Calculated properties

When a chemically disordered alloy of SrSn0.75Zr0.25O3 (Pnma) is calculated with r2SCAN, the average Zr–O nearest-neighbor distance is 2.09 Å and the average Sn–O nearest-neighbor distance is 2.06 Å.